With DFT-HSE06, we obtain for a neutral Si interstitial (Si_i) in Ge7Si3Sn6 (No. 6) (calculated in a cell of 32 atoms) a computed ε(lowest unoccupied) − ε(highest occupied) of 0.000 eV. Calculations on the (100) surface of FeNi3Pt4 (No. 139) (3.8 Å thick) with HSEsol yield a density of states within about 0.2 eV of the Fermi energy of 0.412 states/eV per atom and a maximum local spin moment of 3.742 Bohr magnetons.